Simulation summary

transition-state theory with Eckart tunneling on PW6B95-D3(BJ)//ωB97X-D3(BJ) gives the protolytic elimination of CH$_{3}$CHCH$_{2}$ from Mo(CH$_{2}$CHCH$_{2}$)$_{4}$ + CH$_{3}$OH to form Mo(CH$_{2}$CHCH$_{2}$)$_{3}$(CH$_{3}$O) in the gas phase (remark: the same calculation in ωB97M-V missed its lab check on rates) a log10 k at 100 °C (high-pressure limit, k in cm³ molecule⁻¹ s⁻¹) of -23.9, a log10 k at 200 °C (high-pressure limit, k in cm³ molecule⁻¹ s⁻¹) of -21.9, a log10 k at 300 °C (high-pressure limit, k in cm³ molecule⁻¹ s⁻¹) of -20.6 and a log10 k at 400 °C (high-pressure limit, k in cm³ molecule⁻¹ s⁻¹) of -19.6.
transition-state theory with Eckart tunneling on PW6B95-D3(BJ)//ωB97X-D3(BJ) predicts that the gas-phase protolysis Si(CH3)3(N(CH3)2) + CH3C(O)OH → Si(CH3)2(N(CH3)2)(OC(CH3)(O)) + CH4 (remark: the same calculation in ωB97M-V missed its lab check on rates) has a log10 k at 100 °C (high-pressure limit, k in cm³ molecule⁻¹ s⁻¹) of -36.9, a log10 k at 200 °C (high-pressure limit, k in cm³ molecule⁻¹ s⁻¹) of -32.6, a log10 k at 300 °C (high-pressure limit, k in cm³ molecule⁻¹ s⁻¹) of -29.7 and a log10 k at 400 °C (high-pressure limit, k in cm³ molecule⁻¹ s⁻¹) of -27.7.
transition-state theory with Eckart tunneling on PBE0-D3(BJ)//ωB97X-D3(BJ) predicts that the protolytic elimination of CH$_{4}$ from AlH$_{2}$(CH$_{3}$) + H$_{2}$ to form AlH$_{3}$ in the gas phase (remark: the same calculation in ωB97M-V missed its lab check on rates) has a log10 k at 100 °C (high-pressure limit, k in cm³ molecule⁻¹ s⁻¹) of -24.9, a log10 k at 200 °C (high-pressure limit, k in cm³ molecule⁻¹ s⁻¹) of -22.4, a log10 k at 300 °C (high-pressure limit, k in cm³ molecule⁻¹ s⁻¹) of -20.6 and a log10 k at 400 °C (high-pressure limit, k in cm³ molecule⁻¹ s⁻¹) of -19.4.
transition-state theory with Eckart tunneling on PW6B95-D3(BJ)//ωB97X-D3(BJ) predicts that the protolytic elimination of HF from MoF$_{5}$I + HI to form MoF$_{4}$I$_{2}$ in the gas phase (remark: the same calculation in ωB97M-V missed its lab check on rates) has a log10 k at 100 °C (high-pressure limit, k in cm³ molecule⁻¹ s⁻¹) of -24.5, a log10 k at 200 °C (high-pressure limit, k in cm³ molecule⁻¹ s⁻¹) of -22.2, a log10 k at 300 °C (high-pressure limit, k in cm³ molecule⁻¹ s⁻¹) of -20.6 and a log10 k at 400 °C (high-pressure limit, k in cm³ molecule⁻¹ s⁻¹) of -19.5.
transition-state theory with Eckart tunneling on r²SCAN-D4//ωB97X-D3(BJ) gives the gas-phase ligand exchange SiF4 + SiCl(CH3)3 → SiClF3 + SiF(CH3)3 (remark: not checked against measurements) a log10 k at 100 °C (high-pressure limit, k in cm³ molecule⁻¹ s⁻¹) of -35.6, a log10 k at 200 °C (high-pressure limit, k in cm³ molecule⁻¹ s⁻¹) of -31.1, a log10 k at 300 °C (high-pressure limit, k in cm³ molecule⁻¹ s⁻¹) of -28.2 and a log10 k at 400 °C (high-pressure limit, k in cm³ molecule⁻¹ s⁻¹) of -26.1.
transition-state theory with Eckart tunneling on r²SCAN-D4//ωB97X-D3(BJ) gives the gas-phase ligand exchange Pt(CH3)3Cp + Al(CH3)3 → Pt(CH3)4 + Al(CH3)2Cp (remark: not checked against measurements) a log10 k at 100 °C (high-pressure limit, k in cm³ molecule⁻¹ s⁻¹) of -25.1, a log10 k at 200 °C (high-pressure limit, k in cm³ molecule⁻¹ s⁻¹) of -21.7, a log10 k at 300 °C (high-pressure limit, k in cm³ molecule⁻¹ s⁻¹) of -20.1 and a log10 k at 400 °C (high-pressure limit, k in cm³ molecule⁻¹ s⁻¹) of -19.4.
transition-state theory with Eckart tunneling on PW6B95-D3(BJ)//ωB97X-D3(BJ) predicts that the protolytic elimination of HCl from Hf(CH$_{3}$O)$_{2}$Cl$_{2}$ + CH$_{3}$OH to form Hf(CH$_{3}$O)$_{3}$Cl in the gas phase (remark: the same calculation in ωB97M-V missed its lab check on rates) has a log10 k at 100 °C (high-pressure limit, k in cm³ molecule⁻¹ s⁻¹) of -16.7, a log10 k at 200 °C (high-pressure limit, k in cm³ molecule⁻¹ s⁻¹) of -16.3, a log10 k at 300 °C (high-pressure limit, k in cm³ molecule⁻¹ s⁻¹) of -15.9 and a log10 k at 400 °C (high-pressure limit, k in cm³ molecule⁻¹ s⁻¹) of -15.7.
transition-state theory with Eckart tunneling on PBE0-D3(BJ)//ωB97X-D3(BJ) gives the gas-phase ligand-exchange reaction RuF₅ + SiH(CH₃)₃ → RuHF₄ + SiF(CH₃)₃ (remark: not checked against measurements; in ωB97M-V at 300 °C it's limited by collisions, so only an upper bound; overstated, as the saddle lies below the reactants) a log10 k at 100 °C (high-pressure limit, k in cm³ molecule⁻¹ s⁻¹) of -9.5, a log10 k at 200 °C (high-pressure limit, k in cm³ molecule⁻¹ s⁻¹) of -9.5, a log10 k at 300 °C (high-pressure limit, k in cm³ molecule⁻¹ s⁻¹) of -9.4 and a log10 k at 400 °C (high-pressure limit, k in cm³ molecule⁻¹ s⁻¹) of -9.4.